Calculated properties

BeO (P42/mnm); r2SCAN shifted to the HSE06 gap; long-wavelength refractive index: 1.66; electronic part of the relative permittivity (εel): 2.75; refractive index n (λ = 589 nm): 1.67; Δn (long-wavelength limit): 0.013; birefringence (λ = 589 nm): 0.013; νd: 110; vs experiment: BeO (P63mc): refractive index 1.73; BeO (bromellite, P63mc): size of the birefringence 0.015 (at 589 nm); BeO (wurtzite, P63mc): electronic permittivity 2.95
Ba₂ScInTe₅ (Cmc2₁); r2SCAN+rVV10 shifted to the HSE06 gap; long-wavelength refractive index: 2.83; electronic part of the relative permittivity (εel): 7.99; refractive index n (λ = 589 nm): 3.39; Δn (long-wavelength limit): 0.123; birefringence (λ = 589 nm): 0.460; direct absorption onset at α = 1 μm⁻¹: 1.60 eV
Fr₂SiF₆ (Fm3̄m); r2SCAN shifted to the HSE06 gap; long-wavelength refractive index: 1.45; electronic part of the relative permittivity (εel): 2.11; refractive index n (λ = 589 nm): 1.46; νd: 99; direct absorption onset at α = 1 μm⁻¹: 9.21 eV; calculated absorption onset relative to the band gap: 0.51 eV
CuZn₄(TeO₃)₄Cl₂ (P1̄); r2SCAN shifted to the HSE06 gap; long-wavelength refractive index: 1.87; electronic part of the relative permittivity (εel): 3.49; refractive index n (λ = 589 nm): 1.90; Δn (long-wavelength limit): 0.097; birefringence (λ = 589 nm): 0.107; νd: 35
Ag₃RhF₆ (P2₁/c); r2SCAN shifted to the HSE06 gap; long-wavelength refractive index: 1.82; electronic part of the relative permittivity (εel): 3.31; refractive index n (λ = 589 nm): 1.87; Δn (long-wavelength limit): 0.030; birefringence (λ = 589 nm): 0.039; νd: 23
Na₂LiMoCl₆ (R3); r2SCAN+U shifted to the HSE06 gap; long-wavelength refractive index: 1.79; electronic part of the relative permittivity (εel): 3.20; refractive index n (λ = 589 nm): 1.83; Δn (long-wavelength limit): 0.002; birefringence (λ = 589 nm): 0.003; νd: 27
C₂₀H₂₀CoN₆O₁₀ (P1̄); r2SCAN+rVV10 shifted to the HSE06 gap; long-wavelength refractive index: 1.76; electronic part of the relative permittivity (εel): 3.10; refractive index n (λ = 589 nm): 1.84; Δn (long-wavelength limit): 0.341; birefringence (λ = 589 nm): 0.473; direct absorption onset at α = 1 μm⁻¹: 2.49 eV
NaAgGa₂S₄ (I4̄); r2SCAN shifted to the HSE06 gap; long-wavelength refractive index: 2.25; electronic part of the relative permittivity (εel): 5.05; refractive index n (λ = 589 nm): 2.36; Δn (long-wavelength limit): 0.065; birefringence (λ = 589 nm): 0.067; νd: 14
Ba₂HoPaSb₄ (P2/m); r2SCAN+rVV10 shifted to the HSE06 gap; long-wavelength refractive index: 3.99; electronic part of the relative permittivity (εel): 15.9; refractive index n (λ = 589 nm): 3.15; Δn (long-wavelength limit): 0.291; birefringence (λ = 589 nm): 0.594; direct absorption onset at α = 1 μm⁻¹: 0.51 eV
C₁₆H₁₇ClO₂Sn (Cc); r2SCAN+rVV10 shifted to the HSE06 gap; long-wavelength refractive index: 1.72; electronic part of the relative permittivity (εel): 2.98; refractive index n (λ = 589 nm): 1.76; Δn (long-wavelength limit): 0.047; birefringence (λ = 589 nm): 0.053; νd: 29
CaCrO₂I (C2/m); r2SCAN+U shifted to the HSE06 gap; long-wavelength refractive index: 1.98; electronic part of the relative permittivity (εel): 3.90; refractive index n (λ = 589 nm): 2.04; Δn (long-wavelength limit): 0.056; birefringence (λ = 589 nm): 0.070; νd: 20
LiCa2NpSe4 (P2/m); r2SCAN+rVV10 shifted to the HSE06 gap; long-wavelength refractive index: 2.51; electronic part of the relative permittivity (εel): 6.32; refractive index n (λ = 589 nm): 2.54; Δn (long-wavelength limit): 0.382; birefringence (λ = 589 nm): 0.245; direct absorption onset at α = 1 μm⁻¹: 1.19 eV
ordered CdTe₀.₇₅Se₀.₂₅ (R3m); r2SCAN+rVV10 shifted to the HSE06 gap; long-wavelength refractive index: 2.65; electronic part of the relative permittivity (εel): 7.04; refractive index n (λ = 589 nm): 2.86; Δn (long-wavelength limit): 0.017; birefringence (λ = 589 nm): 0.028; direct absorption onset at α = 1 μm⁻¹: 1.28 eV
Ca₂LaRuO₆ (P1̄); r2SCAN shifted to the HSE06 gap; long-wavelength refractive index: 2.20; electronic part of the relative permittivity (εel): 4.82; refractive index n (λ = 589 nm): 2.31; Δn (long-wavelength limit): 0.059; birefringence (λ = 589 nm): 0.078; direct absorption onset at α = 1 μm⁻¹: 2.94 eV
C₄H₉Br₂NO₂Pb₂ (P1̄); r2SCAN+rVV10 shifted to the HSE06 gap; long-wavelength refractive index: 1.93; electronic part of the relative permittivity (εel): 3.72; refractive index n (λ = 589 nm): 1.99; Δn (long-wavelength limit): 0.085; birefringence (λ = 589 nm): 0.102; νd: 21
TlMnF₄·H₂O (C2/c); r2SCAN+U shifted to the HSE06 gap; long-wavelength refractive index: 1.65; electronic part of the relative permittivity (εel): 2.74; refractive index n (λ = 589 nm): 1.68; Δn (long-wavelength limit): 0.058; birefringence (λ = 589 nm): 0.061; νd: 40